Simulation summary

Calculations on the reaction O-H* + ZnEt2 → O-ZnEt* + C2H6 (first ligand exchange) on monoclinic HfO$_2$($\bar{1}$11), hydroxylated with 2.3 nm⁻² terminal OH, 2.3 nm⁻² bridging OH and 2.3 nm⁻² H$_2$O (A = 1.31 nm² per surface cell) with transition-state theory on ωB97M-V//r2SCAN+rVV10 (remark: r2SCAN+rVV10 missed its lab check on barriers; other bonds change too) yield a log10 of the rate constant of crossing the barrier in s⁻¹ (from the adsorbed state, 100 °C) of 5.7, a log10 of the rate constant of crossing the barrier in s⁻¹ (from the adsorbed state, 200 °C) of 7.4, a log10 of the rate constant of crossing the barrier in s⁻¹ (from the adsorbed state, 300 °C) of 8.5 and a log10 of the rate constant of crossing the barrier in s⁻¹ (from the adsorbed state, 400 °C) of 9.3.

With PW6B95-D3(BJ)//ωB97X-D3(BJ), we obtain for the vapor-phase conversion of TaI$_5$ and GeH$_4$ into TaHI$_4$ and GeH$_3$I by exchange of ligands (remark: not checked against measurements) a reaction enthalpy at 298 K of 29.4 kJ/mol.

With PBEsol on r2SCAN geometries, we obtain for vacancy-mediated migration of Co in cubic aluminum (Al) (space group Fm$\bar{3}$m, #225) (Al-site substitutional–vacancy pair, vacancy also on the Al site) (remark: not checked against measurements) a migration barrier (in all three dimensions) of 1.42 eV, a top of the highest hop in which the guest moves (above the lowest guest-vacancy pair) of 1.42 eV and a solute-vacancy binding energy (positive if they attract) of 0.01 eV.

With r2SCAN molecular dynamics, we obtain for one impact of a neutral 15 eV Ar atom on Mo(110) with 0.5 ML O in threefold hollows, (2×1) (along the surface normal, aiming point 0.1 Å from the uppermost Mo atom, trajectory missing O 1.1 Å above the top by 1.77 Å and O 1.1 Å above the top by 1.78 Å, 0 K slab, depth d > 0 below the host's highest atom, d < 0 above it) (remark: one trajectory, not a mean) a distance from the projectile to its nearest atom (at 1.3 fs) of 3.56 Å, a distance from the projectile to its nearest atom (at 8.9 fs) of 3.02 Å, a distance from the projectile to its nearest atom (at 16.6 fs) of 2.53 Å, a distance from the projectile to its nearest atom (at 24.7 fs) of 2.19 Å, a distance from the projectile to its nearest atom (at 36.3 fs) of 1.74 Å and a distance from the projectile to its nearest atom (at 51.4 fs) of 2.58 Å.

With DFT (r2SCAN), we obtain for the H$_\text{i}$–Na$_\text{Cu}$ complex in cuprite cuprous oxide (defect charge +1, C1 point symmetry) (remark: the structure may be metastable in r2SCAN) a bond length H-O (at the defect) of 0.983 Å and a net spin moment of 0 μB.

Calculations on atomic S on the Ru(10-10) surface (1.4 S atoms/nm², most stable site) with rev-vdW-DF2 yield a vibrational frequency of S in the fixed host (lowest of three modes) of 166 cm⁻¹, a vibrational frequency of S in the fixed host (middle of three modes) of 168 cm⁻¹ and a vibrational frequency of S in the fixed host (highest of three modes) of 326 cm⁻¹.

Calculations on the band of the C-H stretch of CH bonded to two C and Co (5 modes per cell) at the reacting site after the step CoCp(CO)2 → Co(C5H5)(CO)* + CO* on pristine Rh(111) slab (in-plane cell area of 1.0 nm²) with DFT (PBEsol) (remark: not checked against measurements; the product may have lower forms) yield an infrared intensity (per cell, field normal to the surface) of 0.2 km/mol.

With rev-vdW-DF2, we obtain for the band of the Si-H stretch of SiH bonded to three Si (one mode per cell) beside the reacting site before the step H2O(g) → OH* + H* (at two bonded surface atoms (bare Si and bare Si)) on otherwise hydrogen-terminated Si(110) surface (in-plane cell area of 1.3 nm²) a mean length of the stretching bonds of 1.509 Å.

Calculations on the band of the rock of CH3 bonded to Al (the higher in wavenumber of 2 such; 3 modes per cell) at the reacting site after the step O-SiMe3* + [AlMe2(OiPr)]2 → O-Al2Me3(OiPr)2* + SiMe4 (earlier: SiMe3(NMe2) binds at O-H and loses NMe2 as HNMe2) on (101)-oriented alpha-cristobalite SiO$_2$ with 4.9 Q3 Si-OH surface sites per nm² (in-plane cell area of 1.6 nm²) with rev-vdW-DF2 (remark: such values missed their lab check in r2SCAN+rVV10; the product may have lower forms; less sure, as it couples to atoms that were held) yield a harmonic wavenumber (intensity-weighted mean) of 717 cm-1.

With HSE06 on r2SCAN geometries, we obtain for a Ga atom (neighbours O at 1.80, 1.83, 1.88 and 1.89 Å; nearest metal Ga at 3.07 Å; 4.41 Å from the defect) at an O vacancy with one H 2.3 Å away (charge 0; as H on metal; the missing O was bonded to 3 Ga; the metals nearest to the vacant site are Ga at 1.6 Å, Ga at 1.7 Å, Ga at 1.9 Å, Zn at 3.2 Å and Ga at 3.3 Å) in amorphous ternary oxide containing gallium and zinc in a mole ratio of 5 to 1 (remark: not checked against measurements; a learned potential made the glass; this method's Ga and In couplings were 30 to 70% too small in two measured radicals; the isotropic part lacks core polarization; this form is never the stable one in HSE06) an isotropic ⁶⁹Ga hyperfine coupling of 185 MHz, a principal ⁶⁹Ga hyperfine value (smallest in size) of 177 MHz, a principal ⁶⁹Ga hyperfine value (middle in size) of 177 MHz and a principal ⁶⁹Ga hyperfine value (largest in size) of 201 MHz.

With hybrid DFT (HSE06), we obtain for W$_\text{Ga}$ in beta-gallium oxide (space group C2/m, #12) (charge 0, spin 3/2, on the Ga site with 6 O at a mean 2.00 Å, about Cs symmetry, nucleus: W with 6 O at 2.07 to 2.14 Å, part of the defect and with the most spin) (remark: transition-metal guests' couplings missed their lab check; much of the isotropic part may be the PAW potential's error; the PAW potential made test molecules' isotropic parts too large; the orbital term is left out, and may be large; the isotropic part lacks core polarization; in a test radical the isotropic part was over 25% off the all-electron value) a principal ¹⁸³W hyperfine value (smallest in size) of -155 MHz, a principal ¹⁸³W hyperfine value (middle in size) of -158 MHz and a principal ¹⁸³W hyperfine value (largest in size) of -158 MHz.

Calculations on the O$_\text{N}$–Li$_\text{Ga}$ complex in wurtzite gallium nitride (charge +1, spin 1, about C1 symmetry, nucleus: O with 1 Li at 1.91 Å and 3 Ga at 1.95 to 1.98 Å, part of the defect, 3.45 Å from the atom with the most spin) with PBEsol on HSE06 geometries yield an isotropic ¹⁷O hyperfine coupling a of 0.15 MHz, an axial ¹⁷O hyperfine coupling b (A∥ = a + 2b) of -0.36 MHz, a quadrupole coupling eQVzz/h of ¹⁷O of 4.24 MHz and a net spin on the atom (in its Voronoi cell) of 0.008 electrons.

Calculations on a C atom (bonded to 2 C and N) of intact adsorbed aniline on hydroxylated α-Al2O3(1-102), with 4.1 terminal OH and 4.1 bridging OH per nm² (coverage 0.82 per nm²) with r2SCAN ΔSCF on r2SCAN+rVV10 geometries yield a core-level C 1s binding energy (from the vacuum level of the adsorbate-free surface, calibrated to one measured line) of 290.88 eV.

Calculations on an added hydrogen atom in amorphous Cu$_{60}$Zr$_{40}$ (one amorphous cell, bottleneck saddle of the minimum-barrier percolation path, Cu 1.70 Å, Zr 2.01 Å, Zr 2.06 Å nearby, zero-point energy excluded) with RPBE on rescaled r2SCAN geometries (remark: the same calculation in r2SCAN missed its lab check on diffusion barriers; for H in metallic glasses such barriers are mostly above the measured ones; a learned potential made the glass) yield an activation energy of permeation (per atom, from H2 gas) of 0.00 eV and an activation energy of diffusion of 0.65 eV.

With r2SCAN+rVV10, we obtain for the reaction Ta-N + H2 → Ta-H + H-N of one molecule with one Ta-N bond in glassy Ta$_3$N$_5$ (reaction at one typical 2.01 Å bond, where the attacked Ta has 6 N ligands and the departing N binds 4 Ta at 87°, 94° and 152° to that bond) (remark: a learned potential made the glass) a zero-point correction to the energy of the molecule beside the bond before it reacts (relative to the free gas and the empty glass) of 0.13 eV.

Calculations on Cd$_\text{Sb}$ in rhombohedral antimony telluride (space group R$\bar{3}$m, #166) (Δμ$_i$ = 0 for all elements, relative to the elemental phases) with hybrid DFT (HSE06) (remark: an unsure finite-size correction; not checked against measurements) yield a formation energy with Fermi level in mid gap of -0.82 eV, a most stable charge with Fermi level in mid gap of -1 e and a formation energy with Fermi level at valence band top (charge -1) of -0.58 eV.

With r2SCAN on r2SCAN+rVV10 geometries, we obtain for an O atom (in CO; bonded to C) of reacted W(CO)6 (split into C5O5W (on Pd) and CO (on Pd)) on pristine palladium (111) substrate (θ = 0.95 nm⁻²) (remark: other products may be lower) a Bader charge of O (ground state) of -1.09 e, a Bader charge of O (with the core hole, counting its charge) of -0.71 e and an adsorbate's gain of Bader electrons with the core hole (which overstates the charge transfer) of 0.91.

With DFT (r2SCAN), we obtain for cubic strontium fluoride (SrF$_2$) (space group Fm$\bar{3}$m, #225) (fluorite structure, uniaxial tension along [110], all other stress components relaxed) (remark: past the first instability in r2SCAN) a distance between the Sr-F neighbours that the load stretches most (at 30% tensile strain) of 2.998 Å and a distance between the Sr-F neighbours that the load stretches most (at 32.5% tensile strain) of 3.048 Å.

With r2SCAN+rVV10, we obtain for the band of the bend of SiH bonded to three C (6 modes per cell) at the reacting site after the step Si-H* + SiMe3(NMe2) → Si-SiMe3* + HNMe2 on 4H-SiC(0001) with one Si–H bond at every outermost Si atom (in-plane cell area of 1.0 nm²) (remark: not checked against measurements; the product may have lower forms; less sure, as it couples to atoms that were held) an infrared intensity (per cell, field normal to the surface) of 0.3 km/mol.

Calculations on cyclo[CCHCHCHCH]* + * → cyclo[CCCHCHCH]* + H* on Ti$_5$Si$_3$(0001) (Si/Ti-terminated) with RPBE//rev-vdW-DF2 (remark: the program warned about an electronic state) yield an activation barrier from the adsorbed reactant of 0.37 eV.

With DFT (r2SCAN), we obtain for K on Y's site in YAl3N4 (space group Cm) (an ordered alloy) (remark: this charge state isn't settled) a Bader charge of the K atom (defect charge +4) of 0.74 e, a Bader charge of the K atom (defect charge +3) of 0.74 e, a Bader charge of the K atom (defect charge +1) of 0.72 e, a Bader charge of the K atom (defect charge 0) of 0.71 e, a Bader charge of the K atom (defect charge -1) of 0.69 e and a Bader charge of the K atom (defect charge -2) of 0.67 e.

Calculations on the band of the scissor of NH2 bonded to Si (the lower in wavenumber of 2 such; 2 modes per cell) at the reacting site after the step Ru(chd)(CO)3 → Ru(chd)(CO)2* + CO (chd = 1,3-cyclohexadiene) on NH$_2$/NH-terminated β-Si$_3$N$_4$(0001) (6.0 NH$_2$ nm⁻², 6.0 NH nm⁻²) (in-plane cell area of 1.5 nm²) with r2SCAN+rVV10 (remark: such values missed their lab check in r2SCAN+rVV10; the product may have lower forms) yield a harmonic wavenumber of the band's lowest mode of 1526 cm-1 and a harmonic wavenumber of the band's highest mode of 1530 cm-1.

With HISS, we obtain for the B_C–H complex near the interface between SiO$_2$ and the polar faces of 4H-SiC (d = 6.4 Å into 4H-SiC, interface 1: SiO$_2$/Si-face 4H-SiC(0001)) (remark: one site in one model; not checked against measurements) a binding energy (positive if bound) relative to a free H atom (charge 0 before and after) of 2.78 eV, a binding energy (positive if bound) relative to a free H atom (charge -1 before and after) of -0.37 eV, a binding energy (positive if bound) relative to a free H atom (Fermi level at the VBM of 4H-SiC) of 2.60 eV and a binding energy (positive if bound) relative to a free H atom (Fermi level at mid-gap of 4H-SiC) of 1.78 eV.

Calculations on an O atom (bonded to 4 In; 3.27 Å from the defect) at an O vacancy holding one H (charge -1; as H on metal; the missing O was bonded to 4 In; nearest metals In at 1.5 Å, In at 2.1 Å, In at 2.2 Å, In at 2.5 Å and Zn at 3.7 Å) in amorphous mixed oxide of indium, gallium and zinc in the atomic proportions 5:1:6 with DFT (r2SCAN) (remark: such values missed their lab check; a learned potential made the glass; it may ionize in a larger cell; metals trap two of the electrons, and in HSE06 such forms are almost never as stable as charge +1) yield a quadrupole coupling C_Q of ¹⁷O of 2.28 MHz and a field-gradient asymmetry η of 0.37.

Calculations on a surface Si atom (bonded to Si and 4 Ti, and to Ti of the adsorbate; 0.1 Å below the adsorbate-free surface's top heavy atom; one of 2 alike) beside intact adsorbed TiF4 on pristine C54 TiSi$_2$(001) (θ = 0.64 nm⁻²) with RPBE ΔSCF on r2SCAN+rVV10 geometries (remark: its lab check passed, but had no case like this; the thin slab distorts; the surface is metastable, as it has a lower form) yield a core-level Si 2p3/2 binding energy (from the Fermi level, calibrated to one measured line) of 99.01 eV and a core-level Si 2p3/2 binding-energy shift (relative to the substrate's own line) of -0.07 eV.

Calculations on Cu$_\text{La}$ in hexagonal lanthanum oxide (space group P$\bar{3}$m1, #164) (N↑ − N↓ equivalent to 0 μB at q = 0 and 1 μB at q = -1) with HISS (remark: it has rearranged away from the named sites; the host also self-traps holes; such barriers missed their lab check, and real ones can be far lower) yield a classical capture barrier from the configuration-coordinate curves (hole capture at charge -1) of 0.04 eV and a Marcus capture barrier (hole capture at charge -1) of 0.03 eV.

With hybrid DFT (HSE06), we obtain for P substituting for Cl in free-standing monolayer BiOCl (remark: one charge is never the lowest in HSE06 (negative U); such values missed their lab check) a transition level above valence band (-1/-2) of 2.42 eV, a transition level below conduction band (-1/-2) of 1.35 eV and a transition level relative to the vacuum level (-1/-2) of -5.76 eV.

With DD-PBE0 on HSE06 geometries, we obtain for the Si$_\text{Hf}$–Si$_\text{Hf}$ complex in HZO (HfZrO$_4$) (space group Pc, #7) (polar orthorhombic phase, Hf and Zr in alternate (001) planes, charge -1, spin 1/2, about C1 symmetry, nucleus: O with 2 Zr at 2.09 to 2.31 Å and 2 Hf at 2.18 to 2.27 Å, 3.91 Å from the atom with the most spin) (remark: this charge is never the stable one) an isotropic ¹⁷O hyperfine coupling a of -4.63 MHz, an axial ¹⁷O hyperfine coupling b (A∥ = a + 2b) of -1.32 MHz, a quadrupole coupling eQVzz/h of ¹⁷O of -1.15 MHz and a net spin on the atom (in its Voronoi cell) of 0.019 electrons.

With DFT (r2SCAN), we obtain for a Ga atom (bonded to 4 O at 1.84 to 1.92 Å) in amorphous InGaZnO$_4$ quenched at 3 K/ps (sample 6, generated by quenching, no defect introduced) (remark: such values missed their lab check; a learned potential made the glass) a quadrupole coupling C_Q of ⁷¹Ga of 11.5 MHz and a field-gradient asymmetry η of 0.63.

With HSE06 on r2SCAN geometries, we obtain for an O atom (bonded to 2 In and 1 Ga; to 1 In and 2 Ga without the defect; 3.22 Å from the defect) at an O vacancy (charge 0; the missing O was bonded to 2 In and 1 Ga; nearest metals Ga at 1.5 Å, In at 2.4 Å, In at 2.5 Å, Zn at 2.9 Å and Ga at 2.9 Å) in amorphous In-Ga-Zn oxide (In:Ga:Zn = 2:3:1) (remark: such values missed their lab check; a learned potential made the glass) a quadrupole coupling C_Q of ¹⁷O of 5.62 MHz.

Calculations on an In atom (neighbours O at 2.12, 2.23, 2.24, 2.25, 2.45 and 2.52 Å; H at 1.91 Å; nearest metal In at 3.22 Å; 1.91 Å from the defect) at interstitial H (charge -1; as H on metal; nearest metals In at 1.9 Å, In at 2.0 Å, In at 2.8 Å, In at 3.3 Å and In at 3.6 Å) in non-crystalline In$_2$O$_3$ with LAK on r2SCAN geometries (remark: such values missed their lab check, which had only other elements; a learned potential made the glass; usually not the lowest form at this charge) yield a quadrupole coupling C_Q of ¹¹⁵In of 185 MHz and a field-gradient asymmetry η of 0.74.

With LC-ωPBE-D3(BJ)/SMD//B3LYP-D4, we obtain for solution-phase (water) cleavage of Si-H in cluster Si(CH$_3$)$_3$-H representing H-rich SiC or SiCO, by OH⁻ (explicit solvation by 3 further H2O, 1 mol dm⁻³ etchant, by an associative mechanism) (remark: this method missed its lab check) a Gibbs energy of the reactant complex relative to the separated reactants (25 °C) of 33.1 kJ/mol, a Gibbs energy of the first transition state relative to the separated reactants (Si-O forms, 25 °C) of 87.0 kJ/mol, a Gibbs energy of the first intermediate relative to the separated reactants (adduct, 25 °C) of 77.2 kJ/mol, a Gibbs energy of the second transition state relative to the separated reactants (Si-H breaks, 25 °C) of 84.6 kJ/mol, a Gibbs energy of the second intermediate relative to the separated reactants (with the bond broken and a new group on the center, 25 °C) of 37.6 kJ/mol and a Gibbs energy of the product complex relative to the separated reactants (25 °C) of -65.6 kJ/mol.